Relaxed structures from a DFT study of interstitial O at the threading mixed (a+c) dislocation in GaN (P63mc)

They can include metastable forms and reference structures, such as a clean host or a free molecule. Learned potentials proposed many of the starting structures, and made any amorphous part.

The host after the guest has left (336 Ga and 336 N atoms), relaxed in r2SCAN:
672
Lattice="19.2073 -19.3712 2.4399 18.9034 19.3712 -3.2153 0 0 10.3674" pbc="T T T"
N 21.73 9.206 -1.764
N 16.987 11.987 -1.825
N 23.361 11.984 -1.776
N 20.199 11.976 -1.73
N 15.559 14.822 -1.681
N 18.784 14.76 -1.607
N 21.96 14.754 -1.609
Ga 28.056 7.44 -1.5
Ga 13.689 10.169 -1.52
Ga 15.305 7.294 -1.367
Ga 26.468 10.151 -1.363
N 20.661 17.534 -1.401
N 17.491 17.567 -1.4
Ga 24.935 7.407 -1.2
Ga 16.917 10.11 -1.247
Ga 23.324 10.146 -1.167
Ga 15.378 12.927 -1.247
Ga 24.961 12.906 -1.17
Ga 26.644 4.691 -1.137
Ga 18.564 7.345 -1.13
Ga 21.777 7.378 -1.081
Ga 20.14 10.124 -1.128
Ga 18.611 12.891 -1.086
Ga 21.806 12.898 -1.065
Ga 28.614 2.061 -0.859
Ga 20.345 4.61 -0.917
Ga 23.527 4.637 -0.95
Ga 17.225 15.701 -0.93
Ga 20.409 15.671 -0.901
Ga 32.16 1.205 -0.7
Ga 22.297 1.866 -0.653
Ga 25.462 1.9 -0.73
Ga 19.116 18.454 -0.682
Ga 35.338 0.996 -0.637
Ga 19.136 1.827 -0.631
N 7.089 4.644 -0.275
N 32.613 4.826 -0.334
Ga 12.852 0.541 -0.123
Ga 34.164 3.773 -0.127
N 10.362 4.584 -0.105
N 8.867 7.401 -0.061
Ga 9.891 0.843 0.039
N 31.355 -4.402 0.052
Ga 3.583 0.921 0.066
Ga 6.746 0.913 0.05
N 10.526 10.214 0.101
Ga 29.527 -3.609 0.156
N 12.126 7.336 0.231
Ga 16.785 -3.798 0.311
Ga 5.453 3.696 0.271
Ga 8.663 3.667 0.338
N 29.56 4.8 0.298
N 13.726 4.417 0.413
N 27.996 7.461 0.443
Ga 7.215 6.471 0.455
N 13.726 10.198 0.452
Ga 11.935 3.58 0.565
Ga 10.435 6.42 0.647
N 15.336 7.293 0.606
N 26.421 10.175 0.582
Ga 31.29 -6.263 0.745
N 12.205 -4.777 0.729
Ga 31.218 4.11 0.717
N 24.91 7.406 0.747
N 16.934 10.121 0.718
N 15.395 12.961 0.716
Ga 15.399 -6.59 0.832
N 26.613 4.673 0.806
N 18.578 7.329 0.833
N 20.134 10.13 0.828
N 23.297 10.158 0.783
N 24.913 12.941 0.779
N 10.649 -7.443 0.891
N 17.131 4.511 0.93
Ga 29.622 6.599 0.915
N 21.775 7.369 0.873
Ga 12.087 9.215 0.882
N 18.595 12.914 0.873
N 21.773 12.923 0.888
N 20.368 4.579 1.043
N 23.533 4.615 1.001
Ga 13.68 6.297 1.029
N 17.168 15.73 1.02
Ga 13.849 -9.273 1.077
N 33.526 -1.682 1.067
N 28.643 1.994 1.09
Ga 28.032 9.261 1.072
Ga 13.698 12.079 1.112
N 20.359 15.704 1.052
N 7.566 -7.398 1.245
Ga 13.846 -4.069 1.186
N 25.485 1.866 1.224
Ga 15.287 9.183 1.211
Ga 12.281 -6.591 1.338
N 9.238 -4.672 1.276
Ga 33.192 -3.552 1.344
N 30.294 -0.625 1.332
N 35.361 1.024 1.323
N 32.222 1.278 1.256
N 19.161 1.784 1.327
N 22.324 1.832 1.303
Ga 26.522 6.516 1.315
Ga 24.899 9.236 1.349
N 19.066 18.492 1.272
N 16.007 1.645 1.351
Ga 28.228 3.831 1.403
Ga 16.962 6.404 1.413
Ga 18.53 9.195 1.423
Ga 16.961 11.973 1.396
Ga 10.699 -9.247 1.506
N 6.184 -4.615 1.511
N 27.36 -0.873 1.508
Ga 23.39 6.471 1.517
Ga 21.738 9.217 1.467
Ga 20.185 11.97 1.496
Ga 23.364 11.982 1.457
Ga 15.495 14.79 1.468
N 11.209 -1.987 1.568
N 21.065 -0.963 1.64
N 24.221 -0.927 1.587
Ga 15.604 3.517 1.587
Ga 20.204 6.447 1.552
Ga 18.745 14.744 1.606
Ga 21.936 14.742 1.619
N 8.074 -1.852 1.694
N 14.763 -1.358 1.704
N 17.893 -1.053 1.715
Ga 18.813 3.656 1.741
Ga 25.153 3.728 1.66
Ga 9.177 -6.511 1.789
N 4.92 -1.835 1.778
Ga 35.18 -0.848 1.779
N 12.833 0.573 1.806
Ga 22.005 3.697 1.756
N 34.153 3.841 1.81
Ga 17.454 17.545 1.833
Ga 20.628 17.515 1.825
Ga 10.84 -3.826 1.856
N 23.006 -3.711 1.91
N 26.206 -3.681 1.916
Ga 32.105 -0.62 1.856
Ga 27.145 1.022 1.909
Ga 30.329 1.412 1.922
N 19.859 -3.747 2.004
N 3.607 0.943 2.022
N 6.769 0.941 2.005
N 9.905 0.885 1.99
Ga 23.958 0.951 2.009
N 23.08 -14.725 2.129
N 24.804 -6.465 2.141
Ga 7.786 -3.712 2.147
N 29.472 -3.591 2.119
Ga 17.663 0.834 2.098
Ga 20.796 0.913 2.06
Ga 33.831 1.994 2.093
N 19.912 -14.721 2.196
N 24.833 -11.969 2.25
N 23.268 -9.229 2.25
N 21.615 -6.49 2.171
N 16.764 -3.879 2.247
N 5.479 3.72 2.229
N 21.636 -11.982 2.269
N 26.485 -9.199 2.306
N 28.04 -6.408 2.286
Ga 4.663 -3.695 2.275
Ga 22.693 -1.838 2.349
Ga 25.855 -1.791 2.301
Ga 29.006 -1.695 2.255
Ga 14.653 0.582 2.251
N 8.695 3.703 2.301
N 16.789 -14.666 2.388
N 18.481 -11.973 2.435
N 20.095 -9.25 2.354
N 18.472 -6.536 2.364
Ga 19.54 -1.882 2.424
Ga 12.883 -1.402 2.409
Ga 9.718 -1.002 2.393
N 7.237 6.489 2.416
Ga 19.618 -18.443 2.54
Ga 16.385 -2.034 2.529
Ga 3.374 -0.923 2.51
Ga 6.54 -0.93 2.465
N 11.968 3.604 2.524
N 31.101 3.714 2.518
N 16.946 -9.252 2.619
Ga 24.63 -4.589 2.616
N 10.47 6.439 2.614
Ga 21.485 -15.683 2.732
Ga 21.469 -4.625 2.666
Ga 27.872 -4.505 2.72
Ga 11.569 1.705 2.72
Ga 2.054 1.846 2.747
Ga 8.394 1.82 2.734
Ga 5.223 1.851 2.723
Ga 18.345 -15.672 2.843
N 15.353 -11.922 2.758
Ga 23.225 -7.376 2.825
N 15.341 -6.559 2.771
N 31.326 -6.244 2.757
Ga 18.378 -4.684 2.848
Ga 20.067 -12.921 2.944
Ga 23.227 -12.909 2.854
Ga 21.695 -10.158 2.932
Ga 24.872 -10.128 2.903
Ga 20.081 -7.415 2.941
Ga 26.426 -7.33 2.874
Ga 7.106 4.614 2.947
Ga 32.687 4.669 2.897
N 29.57 6.495 2.852
N 12.119 9.213 2.856
Ga 28.083 -10.11 3.032
N 13.793 -9.241 3.018
N 13.727 -3.774 3.003
N 13.739 6.309 3.007
N 27.987 9.217 3.013
Ga 18.552 -10.168 3.118
Ga 29.668 -7.269 3.126
Ga 10.366 4.537 3.108
N 13.711 12.109 3.082
Ga 16.94 -12.892 3.181
N 12.212 -11.898 3.216
Ga 16.968 -7.44 3.233
Ga 8.85 7.378 3.156
N 15.314 9.186 3.183
N 12.219 -6.528 3.278
Ga 15.314 -4.723 3.326
N 33.077 -3.573 3.338
N 28.131 3.731 3.338
N 26.467 6.47 3.258
N 24.871 9.218 3.295
Ga 10.473 10.186 3.314
N 10.644 -9.211 3.448
N 16.985 6.387 3.379
Ga 12.085 7.308 3.44
N 18.543 9.191 3.384
N 21.73 9.207 3.42
N 16.984 11.985 3.362
N 23.362 11.983 3.407
N 15.648 14.814 3.433
Ga 15.423 -10.139 3.454
Ga 31.272 -4.381 3.462
N 15.54 3.529 3.525
N 20.193 6.425 3.509
N 23.354 6.442 3.468
N 20.2 11.976 3.453
Ga 13.854 -12.78 3.622
N 25.082 3.679 3.607
Ga 13.76 4.425 3.648
Ga 29.769 4.688 3.563
N 18.811 14.762 3.565
N 21.969 14.755 3.572
Ga 13.843 -7.45 3.674
N 9.115 -6.467 3.732
N 35.127 -0.824 3.724
N 18.769 3.626 3.699
N 21.952 3.656 3.71
Ga 28.073 7.416 3.689
Ga 13.686 10.179 3.654
N 10.742 -3.738 3.791
N 32.08 -0.607 3.799
N 30.224 1.264 3.841
Ga 15.303 7.297 3.815
Ga 26.475 10.142 3.822
N 20.66 17.54 3.781
N 17.483 17.594 3.794
Ga 12.273 -10.114 3.879
N 27.043 0.977 3.868
Ga 16.917 10.11 3.937
Ga 15.384 12.943 3.932
Ga 12.355 -4.731 3.975
N 17.611 0.793 4.047
N 20.735 0.864 4.013
N 23.881 0.898 3.963
N 33.831 2.066 4.037
Ga 24.939 7.407 3.985
Ga 23.325 10.145 4.016
Ga 24.964 12.904 4.013
Ga 10.717 -7.425 4.136
N 7.717 -3.66 4.092
Ga 17.087 4.56 4.143
Ga 26.649 4.697 4.05
Ga 18.563 7.346 4.053
Ga 21.777 7.38 4.103
Ga 20.14 10.124 4.054
Ga 18.614 12.894 4.095
Ga 21.808 12.899 4.118
N 4.605 -3.654 4.225
N 28.877 -1.733 4.203
N 14.614 0.554 4.183
Ga 23.524 4.642 4.234
Ga 17.283 15.712 4.249
N 22.623 -1.893 4.301
N 25.769 -1.848 4.257
Ga 33.482 -1.723 4.269
N 12.825 -1.321 4.344
Ga 28.576 2.06 4.335
Ga 20.343 4.612 4.267
Ga 20.426 15.674 4.28
N 19.48 -1.939 4.378
N 6.48 -0.882 4.42
N 9.657 -0.948 4.353
Ga 25.437 1.916 4.448
N 19.64 -18.421 4.497
Ga 7.593 -7.398 4.488
Ga 9.268 -4.697 4.52
N 16.377 -2.115 4.479
N 3.32 -0.882 4.463
Ga 32.14 1.281 4.459
Ga 22.285 1.869 4.53
Ga 19.117 18.465 4.502
N 21.4 -4.672 4.617
N 24.555 -4.635 4.574
Ga 30.293 -0.557 4.587
Ga 35.32 0.982 4.554
Ga 15.981 1.719 4.574
Ga 19.13 1.828 4.552
N 21.504 -15.663 4.686
Ga 6.176 -4.63 4.747
N 27.748 -4.569 4.673
N 11.504 1.792 4.678
N 2.006 1.886 4.701
N 5.179 1.892 4.678
N 8.354 1.871 4.691
N 18.355 -15.647 4.791
N 23.237 -12.893 4.808
N 23.198 -7.397 4.779
N 26.421 -7.351 4.839
N 18.292 -4.746 4.792
Ga 11.155 -2.074 4.802
Ga 24.171 -0.881 4.811
Ga 27.279 -0.772 4.755
N 32.557 4.757 4.827
N 20.06 -12.907 4.893
N 21.679 -10.157 4.883
N 24.877 -10.126 4.861
N 20.032 -7.438 4.888
Ga 8.041 -1.885 4.921
Ga 14.729 -1.281 4.942
Ga 17.866 -0.993 4.937
Ga 21.028 -0.921 4.867
N 7.088 4.646 4.91
N 28.102 -10.116 4.998
Ga 4.889 -1.855 5.006
N 16.913 -12.873 5.123
N 18.516 -10.17 5.062
N 29.676 -7.307 5.102
Ga 22.951 -3.676 5.137
Ga 26.087 -3.627 5.128
Ga 12.85 0.542 5.061
Ga 34.164 3.787 5.058
N 10.361 4.584 5.079
N 8.867 7.406 5.124
N 16.896 -7.477 5.176
Ga 19.832 -3.71 5.238
Ga 9.889 0.844 5.223
Ga 6.743 0.913 5.234
Ga 18.094 -17.506 5.251
N 15.193 -4.819 5.264
Ga 3.578 0.92 5.25
N 10.523 10.225 5.289
Ga 19.959 -14.76 5.431
Ga 23.112 -14.753 5.358
N 15.362 -10.168 5.395
Ga 21.605 -6.467 5.404
Ga 24.772 -6.437 5.366
Ga 29.091 -3.404 5.407
N 12.125 7.335 5.414
Ga 21.661 -11.996 5.503
Ga 24.84 -11.98 5.476
Ga 23.268 -9.222 5.479
Ga 26.465 -9.195 5.528
Ga 27.987 -6.374 5.492
N 30.838 -4.39 5.513
Ga 16.778 -3.801 5.496
Ga 5.452 3.697 5.455
Ga 8.662 3.668 5.522
N 29.687 4.669 5.5
Ga 16.857 -14.722 5.623
N 13.776 -12.853 5.555
Ga 20.114 -9.246 5.591
N 13.766 -7.49 5.614
Ga 18.486 -6.514 5.606
N 13.724 4.416 5.595
Ga 7.215 6.473 5.64
N 28.03 7.416 5.625
N 13.748 10.168 5.628
Ga 18.525 -11.997 5.673
Ga 11.933 3.58 5.749
N 12.21 -10.153 5.818
Ga 10.434 6.42 5.83
N 15.341 7.283 5.789
N 26.435 10.157 5.765
Ga 16.985 -9.274 5.863
N 12.203 -4.781 5.913
N 24.923 7.397 5.932
N 16.941 10.112 5.903
N 15.421 12.963 5.903
Ga 15.408 -11.981 6.011
Ga 15.395 -6.595 6.017
Ga 31.205 -6.353 5.966
Ga 31.301 3.757 6.006
N 26.643 4.657 5.993
N 18.581 7.325 6.016
N 20.14 10.125 6.011
N 23.305 10.153 5.967
N 24.921 12.933 5.962
N 10.65 -7.451 6.075
N 17.133 4.507 6.113
Ga 29.66 6.502 6.075
N 21.78 7.366 6.057
Ga 12.091 9.213 6.062
N 18.613 12.91 6.055
N 21.783 12.92 6.072
N 33.592 -1.607 6.214
N 20.37 4.578 6.227
N 23.539 4.614 6.185
Ga 13.681 6.294 6.213
Ga 28.047 9.228 6.249
N 17.268 15.728 6.209
N 20.396 15.705 6.235
Ga 13.847 -9.282 6.262
N 31.991 1.84 6.273
N 28.632 1.94 6.291
Ga 13.742 12.022 6.306
N 7.568 -7.404 6.431
Ga 13.843 -4.073 6.372
N 25.468 1.87 6.406
Ga 15.298 9.165 6.397
Ga 12.286 -11.952 6.465
Ga 12.28 -6.595 6.523
N 9.239 -4.675 6.46
N 30.293 -0.619 6.524
N 35.303 1.085 6.516
N 16.005 1.643 6.535
N 19.157 1.783 6.51
N 22.315 1.833 6.486
Ga 26.54 6.502 6.497
Ga 24.907 9.228 6.532
N 19.093 18.5 6.455
N 31.594 -3.671 6.603
Ga 28.267 3.795 6.578
Ga 16.965 6.399 6.597
Ga 18.537 9.189 6.607
Ga 16.98 11.963 6.575
Ga 23.371 11.977 6.641
Ga 10.705 -9.257 6.693
N 6.187 -4.617 6.694
Ga 33.511 -3.48 6.652
N 27.282 -0.83 6.703
Ga 20.208 6.445 6.736
Ga 23.396 6.47 6.701
Ga 21.744 9.213 6.65
Ga 20.196 11.963 6.68
Ga 15.648 14.778 6.729
N 11.209 -1.988 6.752
N 21.052 -0.962 6.824
N 24.19 -0.92 6.766
Ga 15.607 3.515 6.773
Ga 25.162 3.73 6.844
Ga 18.804 14.735 6.801
Ga 21.959 14.738 6.805
N 8.074 -1.852 6.878
N 14.76 -1.359 6.888
N 17.887 -1.054 6.898
Ga 18.815 3.654 6.925
Ga 22.008 3.699 6.94
Ga 9.179 -6.515 6.972
Ga 10.84 -3.828 7.039
N 4.92 -1.834 6.961
Ga 35.173 -0.78 6.974
N 12.831 0.572 6.99
N 34.137 3.898 7.006
Ga 17.492 17.548 7.009
Ga 20.646 17.516 7.01
N 22.983 -3.71 7.094
N 26.129 -3.663 7.097
Ga 31.919 -1.297 7.105
Ga 27.118 1.042 7.122
Ga 30.321 1.282 7.121
N 18.047 -17.464 7.206
N 19.849 -3.749 7.188
N 3.6 0.946 7.206
N 6.767 0.941 7.189
N 9.904 0.885 7.174
Ga 20.791 0.914 7.245
Ga 23.946 0.957 7.194
N 23.079 -14.724 7.313
N 24.803 -6.458 7.325
Ga 7.789 -3.713 7.33
Ga 28.894 -1.77 7.326
Ga 17.661 0.833 7.282
Ga 33.73 2.057 7.26
N 19.909 -14.724 7.38
N 24.836 -11.963 7.435
N 23.269 -9.229 7.433
N 21.613 -6.491 7.356
N 16.759 -3.882 7.432
Ga 14.652 0.581 7.434
N 5.479 3.722 7.412
N 21.635 -11.983 7.453
N 20.093 -9.252 7.538
N 26.495 -9.179 7.491
N 18.468 -6.541 7.549
N 28.071 -6.334 7.461
Ga 4.669 -3.695 7.457
Ga 22.676 -1.837 7.536
Ga 25.808 -1.772 7.495
N 8.694 3.704 7.485
N 16.791 -14.664 7.566
N 18.478 -11.974 7.617
Ga 19.532 -1.883 7.609
Ga 12.882 -1.402 7.592
Ga 9.718 -1.003 7.577
Ga 6.541 -0.93 7.648
N 7.24 6.492 7.6
Ga 19.611 -18.447 7.726
Ga 16.381 -2.036 7.713
Ga 3.375 -0.921 7.693
N 11.967 3.604 7.707
N 16.938 -9.261 7.804
Ga 24.593 -4.589 7.817
N 10.471 6.439 7.797
Ga 21.483 -15.684 7.916
N 15.336 -11.946 7.949
N 31.395 -6.363 7.924
Ga 21.456 -4.627 7.853
Ga 27.775 -4.447 7.884
Ga 11.568 1.705 7.904
Ga 8.393 1.821 7.918
Ga 2.046 1.851 7.93
Ga 5.221 1.852 7.906
N 31.084 3.833 7.879
Ga 18.341 -15.677 8.024
Ga 23.228 -12.906 8.037
Ga 23.224 -7.378 8.009
N 15.337 -6.564 7.955
Ga 18.372 -4.688 8.033
N 29.546 6.548 8.015
N 12.126 9.21 8.036
Ga 20.065 -12.923 8.127
Ga 21.695 -10.158 8.116
Ga 24.877 -10.119 8.086
Ga 20.08 -7.417 8.125
Ga 26.437 -7.307 8.053
Ga 7.106 4.616 8.131
Ga 32.666 4.757 8.091
Ga 28.087 -10.105 8.22
N 13.787 -9.25 8.201
N 13.725 -3.778 8.188
N 13.741 6.307 8.191
N 27.979 9.234 8.191
Ga 18.55 -10.17 8.301
Ga 29.702 -7.257 8.347
Ga 10.366 4.538 8.291
Ga 8.855 7.384 8.34
N 13.734 12.075 8.283
Ga 16.938 -12.893 8.367
N 12.211 -11.916 8.398
Ga 16.964 -7.447 8.416
N 26.465 6.467 8.443
N 15.318 9.178 8.37
N 12.218 -6.534 8.462
Ga 15.312 -4.728 8.511
Ga 31.74 -4.49 8.494
N 28.123 3.718 8.517
N 24.869 9.217 8.479
Ga 10.493 10.199 8.499
Ga 15.412 -10.157 8.636
N 10.647 -9.222 8.632
N 33.441 -3.484 8.585
N 16.987 6.384 8.563
Ga 12.086 7.307 8.623
N 18.544 9.19 8.568
N 15.542 3.528 8.71
Ga 29.706 4.767 8.732
N 20.193 6.423 8.692
N 23.354 6.438 8.651
Ga 13.825 -12.854 8.785
N 25.083 3.667 8.792
Ga 13.763 4.425 8.832
Ga 13.84 -7.458 8.858
N 9.118 -6.472 8.915
N 35.176 -0.79 8.921
N 32.091 -0.724 8.936
N 18.771 3.624 8.883
N 21.955 3.653 8.894
N 10.744 -3.741 8.974
Ga 12.271 -10.136 9.064
N 23.898 0.893 9.149
N 27.085 0.952 9.078
N 30.267 1.218 9.057
Ga 12.354 -4.736 9.159
N 17.616 0.793 9.232
N 20.744 0.863 9.198
N 33.803 2.056 9.218
Ga 10.718 -7.435 9.319
N 7.723 -3.662 9.275
N 28.972 -1.87 9.301
Ga 17.089 4.558 9.328
N 4.621 -3.656 9.408
N 25.808 -1.854 9.448
N 14.616 0.554 9.367
N 22.646 -1.891 9.49
Ga 33.573 -1.723 9.487
N 12.828 -1.323 9.528
N 9.66 -0.949 9.536
N 19.491 -1.937 9.563
N 3.332 -0.881 9.647
N 6.486 -0.883 9.603
N 19.62 -18.409 9.684
Ga 7.601 -7.41 9.669
Ga 9.271 -4.702 9.704
N 16.383 -2.113 9.663
N 21.423 -4.666 9.804
N 24.615 -4.623 9.773
Ga 30.313 -0.633 9.775
Ga 15.985 1.718 9.758
N 21.502 -15.659 9.869
Ga 6.186 -4.635 9.93
N 27.91 -4.538 9.852
Ga 27.365 -0.842 9.921
N 11.506 1.792 9.862
N 2.012 1.889 9.884
N 5.182 1.892 9.861
N 8.356 1.871 9.874
N 18.349 -15.63 9.973
N 23.24 -12.89 9.991
N 24.884 -10.119 10.043
N 23.211 -7.39 9.962
N 26.444 -7.337 10.015
N 18.303 -4.741 9.976
Ga 11.158 -2.076 9.986
Ga 24.201 -0.886 10.002
N 20.064 -12.901 10.076
N 21.685 -10.153 10.066
N 20.04 -7.433 10.071
Ga 8.046 -1.887 10.105
Ga 14.733 -1.281 10.126
Ga 17.873 -0.992 10.121
Ga 21.042 -0.922 10.052
N 18.522 -10.163 10.246
N 28.114 -10.105 10.185
Ga 4.898 -1.857 10.19
N 16.919 -12.857 10.309
N 29.721 -7.278 10.311
Ga 22.984 -3.674 10.325
Ga 26.185 -3.626 10.33
Ga 18.07 -17.481 10.434
N 16.902 -7.468 10.358
N 15.199 -4.815 10.448
Ga 19.846 -3.708 10.421
Ga 23.112 -14.751 10.542
Ga 19.957 -14.754 10.614
N 15.369 -10.146 10.575
Ga 21.614 -6.464 10.588
Ga 24.788 -6.434 10.552
N 13.779 -12.797 10.727
Ga 21.664 -11.993 10.686
Ga 24.842 -11.976 10.659
Ga 23.273 -9.218 10.664
Ga 26.473 -9.19 10.712
Ga 28.016 -6.381 10.688
Ga 16.853 -14.704 10.812
Ga 20.12 -9.241 10.774
N 13.769 -7.481 10.798
Ga 18.493 -6.509 10.789
Ga 18.532 -11.988 10.857
N 12.209 -10.133 11.004
Ga 16.992 -9.263 11.044
Ga 15.414 -11.956 11.181
Ga 12.274 -11.931 11.638
N 18.056 -17.449 12.387
